Calculated properties

According to HSE06+BSE, gamma-Si3N4 (Fd-3m) (+1.5% uniaxial strain along [111]) has a refractive index at 589 nm including excitonic effects of 2.274. Experiment gives unstrained Si3N4 (amorphous) a refractive index of 2.02 (at 633 nm).
At the HSE06+BSE level, GaAl3N4 (P3m1) (under 5 GPa pressure) shows a refractive index at 589 nm including excitonic effects of 2.237.
At the HSE06+BSE level, chalcopyrite beryllium silicon nitride (under biaxial strain of +1.5% in the (100) plane, other dimensions fixed) shows a refractive index at 589 nm including excitonic effects of 2.187.
According to G0W0+BSE, cubic aluminium nitride (F-43m) (uniaxial [001] strain of +1.5%) has a refractive index at 589 nm including excitonic effects of 2.182. As measured, unstrained AlN (P63mc) has a refractive index of 2.15 (infrared).
According to HSE06+BSE, MgZn3O4 (P-43m) has a refractive index at 589 nm including excitonic effects of 2.128.
At the HSE06+BSE level, NaLuO2 (P63/mmc) (uniaxial [1-100] strain of +2%) shows a refractive index at 589 nm including excitonic effects of 1.996.